Simulation summary

1. rhombohedral ordered MgS$_{0.5}$Se$_{0.5}$ (R$\bar{3}$m): DFT-r2SCAN volume 18.9 Å³ per atom
2. orthorhombic Al$_{3}$P$_{2}$As (C222): DFT-PBEsol volume 21.2 Å³ per atom